Calculated properties

the reaction BC* → B* + C* on Ru(10-15) was studied in harmonic transition-state theory on optB88-vdW//rev-vdW-DF2 (remark: the same calculation in rev-vdW-DF2 missed its lab check on barriers), where its base-10 logarithm of the forward reaction rate constant in s⁻¹ at 200 °C equals 1.2, its base-10 logarithm of the forward reaction rate constant in s⁻¹ at 300 °C equals 3.2, its base-10 logarithm of the forward reaction rate constant in s⁻¹ at 400 °C equals 4.6 and its common logarithm of the rate constant of the back reaction in s⁻¹ per site, at 300 °C and unit coverages equals 2.7. Within B2GP-PLYP-D3(BJ)//ωB97X-D3(BJ), the gas-phase dissociative ionization e⁻ + SiH(OH)3 → SiH(OH)2 + OH⁺ + 2 e⁻ (remark: not checked against measurements) is found to have a 0 K thermochemical limit for the reaction of 18.67 eV.